Cu3RhAl4 [#229] by r²SCAN -> ρ 6.414 g/cc, avg. NN distance rNN 2.565 angstrom, cell length a 5.924 angstrom, average distance from Rh to its 8 nearest neighbors 2.565 angstrom, average distance from Cu to its 8 nearest neighbors 2.565 angstrom
Ba2PtCu [#160] by DFT-LDA -> computed Eg 0.0 eV